Calculated properties

Task: estimate the r²SCAN+SOC result for the (10-10) surface of Ir3 Mg2 Sb1 (P-3m1, no. 164) (15.3 Å film).
Answer: work function 4.13 eV

Task: estimate the DFT (PBEsol) result for the (11-20) surface of Sr2IrZn (R3m) (10.8 Å film).
Answer: work function 2.96 eV

When Ba (phase not stated) is measured, the work function is 2.52 eV (approximate, surface-state dependent, photoelectric effect).
Q: What does DFT (LDA) give for the (10-10) surface of hcp barium (P6₃/mmc, no. 194) (11.3 Å film)?
A: The work function is 2.63 eV.

Q: What does r²SCAN+D3(BJ)-ATM give for the (110) surface of RhPd5 (P4/mmm) (5.8 Å film)?
A: The work function is 5.05 eV.

Task: estimate the SOGGA result for the (110) surface of Nb1 O4 Ru1 (I4₁md, no. 109) (9.6 Å film) (remark: doubtful).
Answer: work function 5.97 eV

Q: What does hybrid DFT (HSE06) give for the (100) surface of Ba1 Co2 Ge2 (I4/mmm, no. 139) (4.0 Å film) (remark: doubtful)?
A: The work function is 4.46 eV.

Q: What does DFT (r2SCAN) give for the (0001) surface of Co3 Fe2 (R-3m, no. 166) (12.1 Å film)?
A: The work function is 4.05 eV.

Q: What does hybrid DFT (HSE06) give for a (110) slab of Pd3 Pt1 W2 (about 9 Å thick (on the ordered crystal's own axes), with Ni for the outermost Pd)?
A: The work function is 5.08 eV.